Calculations on Ga_Si in α-quartz silicon dioxide (charge +1, spin 1, about C1 symmetry, nucleus: O with 1 Si at 1.61 Å and 1 Ga at 1.74 Å, 2.86 Å from the atom with the most spin) with r2SCAN on HSE06 geometries (remark: HSE06, which gave the structure, may spread the hole too far; in a test radical the isotropic part was over 25% off the all-electron value) yield an isotropic ¹⁷O hyperfine coupling a of -8.00 MHz and an axial ¹⁷O hyperfine coupling b (A∥ = a + 2b) of 6.71 MHz.
Calculations on Fe_Hf in baddeleyite-type hafnia (charge +2, spin 3, about C1 symmetry, nucleus: O with 1 Fe at 2.04 Å and 3 Hf at 2.11 to 2.22 Å, 2.04 Å from the atom with the most spin) with PBEsol on HSE06 geometries (remark: a lower, rearranged state exists; not a gapped ground state in this method) yield an isotropic ¹⁷O hyperfine coupling a of -10.9 MHz, an axial ¹⁷O hyperfine coupling b (A∥ = a + 2b) of -2.56 MHz, a quadrupole coupling eQVzz/h of ¹⁷O of -1.69 MHz and a net spin on the atom (in its Voronoi cell) of 0.134 electrons.